Ir adatom on Cu(100) | DFT (PBEsol) (remark: the same calculation in r2SCAN+rVV10 missed its lab check on metal adatoms) | E_b of the adatom relative to the free atom (negative = bound) -5.741 eV
N adatom on Ru(0001) | r2SCAN+rVV10 (remark: not checked against measurements) | E_b of the adatom relative to the free atom (negative = bound) -6.136 eV
lone W adatom on Mo(110) with W substituting for one in four surface-layer atoms | DFT (PBEsol) (remark: the same calculation in r2SCAN+rVV10 missed its lab check on metal adatoms; the added element's arrangement is assumed) | E_b of the adatom relative to the free atom (negative = bound) -7.378 eV
isolated Cu adatom on W(110) under 1.5% biaxial tensile strain | r2SCAN+rVV10 (remark: this method missed its lab check on metal adatoms) | E_b of the adatom relative to the free atom (negative = bound) -3.974 eV
a single Ru adatom on Ta(110) with Pt in a quarter of its top layer | RPBE (remark: the same calculation in r2SCAN+rVV10 missed its lab check on metal adatoms; the added element's arrangement is assumed) | E_b of the adatom relative to the free atom (negative = bound) -5.803 eV